Calculated properties

Ba₂RuNbO₆ in P4/mmm, #123
functional: r²SCAN
formation enthalpy: -2.71 eV/atom

Fe₂PtNi in I4/mmm, #139
functional: LDA
remark: doubtful: it includes the strain energy of another functional's geometry
formation enthalpy: -0.11 eV/atom

MgCdSeTe in Pmm2
functional: PBEsol
formation enthalpy: -0.73 eV/atom

Ba2Hf2As3Br3 in P-6m2
functional: PBEsol
formation enthalpy: -1.25 eV/atom

ordered Zr₀.₈Ti₀.₂N in R3̄m, #166
functional: LDA
remark: doubtful: it includes the strain energy of another functional's geometry
formation enthalpy: -2.15 eV/atom

CaMnS₃ in P6₃mc, #186
functional: MACE-MPA-0 (machine-learned potential)
formation enthalpy: -1.00 eV/atom

CuGeAs in F4̄3m, #216
functional: LDA
formation enthalpy: 0.09 eV/atom

Nb₄TiN₅ in I4/mmm, #139
functional: LDA
remark: doubtful: it includes the strain energy of another functional's geometry
formation enthalpy: -1.57 eV/atom

ScMnBC in P4mm, #99
functional: PBEsol
formation enthalpy: -0.21 eV/atom

SiGe in P3m1
functional: r²SCAN
formation enthalpy: 0.03 eV/atom

InSb₃Se₂Te₄ in Cm, #8
functional: vdW-DF-cx
formation enthalpy: -0.23 eV/atom

PtCu₆ in R3̄m, #166
functional: PBEsol
formation enthalpy: -0.02 eV/atom

ordered HfVGe₀.₅Si₀.₅ in P4mm, #99
functional: optB88-vdW
remark: doubtful: it includes the strain energy of another functional's geometry
formation enthalpy: -0.62 eV/atom

LaAlO3 in P3m1
functional: LDA
remark: doubtful: it includes the strain energy of another functional's geometry
formation enthalpy: -3.05 eV/atom
expt.: La2Al2O6 (R-3c): formation enthalpy = -3588 kJ/mol, or -3.7185 eV/atom (298 K)

Ba4HfZrNb2O12 in P4/mmm
functional: r²SCAN
remark: doubtful: it includes the strain energy of another functional's geometry
formation enthalpy: -3.35 eV/atom

Ta2W2CN3 in P3m1
functional: PBE
formation enthalpy: -0.44 eV/atom

La₅Co₂Al₂Sn in Cmcm, #63
functional: PBE
formation enthalpy: -0.37 eV/atom

ordered In₀.₇₅Ga₀.₂₅As₀.₅Sb₀.₅ in Cm, #8
functional: WC
formation enthalpy: -0.14 eV/atom

Y₂HgZrO₆ in P2₁/c, #14
functional: PBE
formation enthalpy: -2.80 eV/atom

CoPtGeSi in P4mm, #99
functional: LDA
formation enthalpy: -0.35 eV/atom

SiGa in I4̄m2, #119
functional: LDA
formation enthalpy: 0.22 eV/atom

Nb3Ru2Al7 in Fmmm
functional: PBEsol
formation enthalpy: -0.24 eV/atom

KScZr2O6 in P4/mmm
functional: LDA
remark: doubtful: it includes the strain energy of another functional's geometry
formation enthalpy: -3.28 eV/atom

ordered Sn₀.₅Ge₀.₅S₀.₅Se₀.₅ in Pmc2₁, #26
functional: rVV10
formation enthalpy: -0.42 eV/atom